Simulation summary

Pt₃Ag₂Cu (P3̄m1, no. 164) by r2SCAN+SOC => near-Fermi-level density of states (DOS, window half-width ≈ 0.2 eV) 0.409 states/eV per atom
In4AlSb5 (I-4) by SCAN+rVV10 (remark: doubtful: it includes the strain energy of another functional's geometry) => ΔEf -0.2 eV/atom
Sr2CaLaIr (P4/mmm) by GGA-PBEsol => near-Fermi-level density of states (DOS, window half-width ≈ 0.2 eV) 0.723 states/eV per atom, isotropic shear modulus μ (Hill approximation) 17.71 GPa, E_Hill 45.23 GPa, elastic tensor component C11 59.03 GPa, elastic tensor component C12 10.06 GPa, elastic tensor component C13 20.23 GPa
Li2GeSe2Te (Imm2), +3% biaxial strain in the (001) plane, other dimensions held by r²SCAN => energy difference ΔE with respect to the unstrained lattice 9.455 meV per atom, average in-plane normal stress (+ tensile, − compressive) 1.833 GPa
Ca₂ZnGa₃Al₄ (P4̄m2, no. 115) by HSE => mean atomic volume 20 Å3/atom
SrPb₄Se₅ (Immm, no. 71) by PET-MAD-S 1.6 (machine-learned potential) => isotropic shear modulus μ (Hill approximation) 24.97 GPa, E_Hill 63.95 GPa, polycrystalline Poisson's ratio ν (Hill average) 0.280, aggregate compressional wave velocity VP 3.346 km s⁻¹, S-wave velocity of the polycrystalline material 1.849 km s⁻¹, θD^el 197.8 K
Sn₄P₅N₃ (R3, no. 146) by r²SCAN => near-Fermi-level density of states (DOS, window half-width ≈ 0.4 eV) 0.186 states/eV per atom, enthalpy of mixing ΔH_mix from the Pa3̄ end members SnN₂ and SnP₂ 84.00 meV per atom
Sr₂Li₃Al₄Si (P4̄m2, no. 115) by r²SCAN => density ρ 2.525 g/cm³, average nearest-neighbor distance 2.796 Å, a-axis length 4.253 Å, length of lattice vector c 12.08 Å, mean distance between the Li site and its first-shell neighbors 2.708 Å